Calculated properties

TiW15Ru48 [Fmm2] / DFT-r2SCAN / bulk modulus K 329 GPa
monoclinic SrPd2Bi2 intermetallic [P21/m] / r2SCAN+rVV10 / bulk modulus K 75 GPa
ZrFe5Si3 [Pnma] / DFT-r2SCAN / bulk modulus K 153 GPa
Ca2Mn2C2N [C2/m] / DFT-r2SCAN / bulk modulus K 106 GPa
tetragonal lanthanum palladium phosphide (LaPd4P2) [P42/mnm] / DFT-r2SCAN / bulk modulus K 144 GPa
monoclinic HK3S2 [P21/c] / r2SCAN+rVV10 / bulk modulus K 15 GPa
rhombohedral Al4As4CdSe [R3m] / r2SCAN+rVV10 / bulk modulus K 72 GPa
orthorhombic yttrium cobalt telluride (Y6CoTe2) [Amm2] / DFT-r2SCAN / bulk modulus K 57 GPa
α-Ca / DFT-r2SCAN / bulk modulus K 18 GPa [measured: bulk modulus 18.4 GPa (0 K)]
orthorhombic vanadium silicide (V5Si) [Cmmm] / DFT-r2SCAN / bulk modulus K 184 GPa
monoclinic CeMgRu intermetallic [C2/m] / DFT-r2SCAN / bulk modulus K 55 GPa
Os [Fm-3m] / DFT-r2SCAN / bulk modulus K 421 GPa [measured: Os (P63/mmc): bulk modulus 426 GPa]
tetragonal HfTaNb intermetallic [P4/nmm] / DFT-r2SCAN / bulk modulus K 142 GPa
MnFe3Co4 [Im-3m] / DFT-r2SCAN / bulk modulus K 203 GPa
orthorhombic Ta2Ni3Rh3 intermetallic [Pmmm] / DFT-PBEsol / bulk modulus K 266 GPa
GdRh3 [Pm-3m] / DFT-r2SCAN / bulk modulus K 172 GPa
hexagonal cesium carbide (CsC8) [P6/mmm] / DFT-r2SCAN / bulk modulus K 102 GPa
orthorhombic barium platinum germanide (BaPtGe2) [Cmcm] / DFT-r2SCAN / bulk modulus K 76 GPa
MgAl2Te4 [I-4] / r2SCAN+rVV10 / bulk modulus K 32 GPa
tetragonal UPt8 intermetallic [I4/mmm] / r2SCAN+rVV10 / bulk modulus K 258 GPa
C14 Ru2Sc / DFT-r2SCAN / bulk modulus K 205 GPa
orthorhombic Ti5Co intermetallic [Cmcm] / DFT-r2SCAN / bulk modulus K 131 GPa
rhombohedral Ca2NiGa intermetallic [R3m] / DFT-r2SCAN / bulk modulus K 29 GPa
rhombohedral La3NiPt intermetallic [R3] / DFT-r2SCAN / bulk modulus K 53 GPa